We ran r2SCAN meta-GGA on Ir$_6$RuTi (P4/mmm, tetragonal) and found that its imaginary dielectric function ε$_2$ (interband only) at 0.5 eV is 140, its imaginary dielectric function ε$_2$ (interband only) at 0.75 eV is 87, its imaginary dielectric function ε$_2$ (interband only) at 1 eV is 64, its imaginary dielectric function ε$_2$ (interband only) at 1.25 eV is 53, its imaginary dielectric function ε$_2$ (interband only) at 1.5 eV is 47 and its imaginary dielectric function ε$_2$ (interband only) at 2 eV is 35.
We ran r2SCAN meta-GGA on Pt$_4$CeP$_2$ (Pnma, orthorhombic) and found that its imaginary dielectric function ε$_2$ (interband only) at 3 eV is 14 and its imaginary dielectric function ε$_2$ (interband only) at 5 eV is 9.0.
We ran r2SCAN meta-GGA on Ir$_6$RhV (P4/mmm, tetragonal) and found that its imaginary dielectric function ε$_2$ (interband only) at 3 eV is 23 and its imaginary dielectric function ε$_2$ (interband only) at 5 eV is 7.5.
When In$_4$Ba (I4/mmm, tetragonal) is calculated with r2SCAN meta-GGA, the imaginary dielectric function ε$_2$ (interband only) at 3 eV is 13 and the imaginary dielectric function ε$_2$ (interband only) at 5 eV is 4.0.
We ran r2SCAN meta-GGA on Sn$_2$AlHf$_5$ (I4/mcm, tetragonal) and found that its imaginary dielectric function ε$_2$ (interband only) at 0.5 eV is 71, its imaginary dielectric function ε$_2$ (interband only) at 0.75 eV is 50, its imaginary dielectric function ε$_2$ (interband only) at 1 eV is 28, its imaginary dielectric function ε$_2$ (interband only) at 1.25 eV is 25, its imaginary dielectric function ε$_2$ (interband only) at 1.5 eV is 22 and its imaginary dielectric function ε$_2$ (interband only) at 2 eV is 15.
We ran r2SCAN meta-GGA on ZrTaOs (Imma) and found that its imaginary dielectric function ε$_2$ (interband only) at 3 eV is 18 and its imaginary dielectric function ε$_2$ (interband only) at 5 eV is 13.
When InGd (Pmmm, orthorhombic) is calculated with r2SCAN meta-GGA, the imaginary dielectric function ε$_2$ (interband only) at 3 eV is 13 and the imaginary dielectric function ε$_2$ (interband only) at 5 eV is 7.3.
We ran r2SCAN meta-GGA on Al$_3$Ag$_3$Sr (P2$_1$/m, monoclinic) and found that its imaginary dielectric function ε$_2$ (interband only) at 0.5 eV is 89, its imaginary dielectric function ε$_2$ (interband only) at 0.75 eV is 78, its imaginary dielectric function ε$_2$ (interband only) at 1 eV is 50, its imaginary dielectric function ε$_2$ (interband only) at 1.25 eV is 33, its imaginary dielectric function ε$_2$ (interband only) at 1.5 eV is 28 and its imaginary dielectric function ε$_2$ (interband only) at 2 eV is 20.